Simulation summary

When hexagonal Ba$_2$TlPCl$_2$ in P$\bar{6}$m2, No. 187 (-0.75% uniaxial deformation along [1$\bar{1}$00]) is calculated with r²SCAN, the wavenumber of the lowest-lying optical phonon at the Brillouin zone centre (negative if imaginary) is 26.07 1/cm.

We ran PET-OMat-S (machine-learned potential) on Sr2IrPtSi2 in P-4m2 and found that its wavenumber of the lowest-lying optical phonon at the Brillouin zone centre (negative if imaginary) is 84.59 1/cm.

We ran MACE-MPA-0 (machine-learned potential) on V2CrIr9 in P4/mmm and found that its wavenumber of the lowest-lying optical phonon at the Brillouin zone centre (negative if imaginary) is 88.28 1/cm.

When triclinic AlPS$_2$Se$_2$ in P1, No. 1 is calculated with PET-OMat-S (machine-learned potential), the wavenumber of the lowest-lying optical phonon at the Brillouin zone centre (negative if imaginary) is 59.68 1/cm.

When tetragonal SrMg$_2$Cd$_2$ in I4/mmm, No. 139 is calculated with PET-OMat-S (machine-learned potential), the wavenumber of the lowest-lying optical phonon at the Brillouin zone centre (negative if imaginary) is 73.67 1/cm.

We ran PET-MAD-S 1.6 (machine-learned potential) on Pd4Cu3Sn in I4/mmm and found that its wavenumber of the lowest-lying optical phonon at the Brillouin zone centre (negative if imaginary) is 75.79 1/cm.

We ran MACE-MPA-0 (machine-learned potential) on ScCo2 in Fd-3m (on the lattice of UCo2) and found that its wavenumber of the lowest-lying optical phonon at the Brillouin zone centre (negative if imaginary) is 125.3 1/cm.

We ran MACE-MPA-0 (machine-learned potential) on trigonal Mg$_6$Ni$_2$Ag in P$\bar{3}$m1, No. 164 and found that its wavenumber of the lowest-lying optical phonon at the Brillouin zone centre (negative if imaginary) is 44.65 1/cm.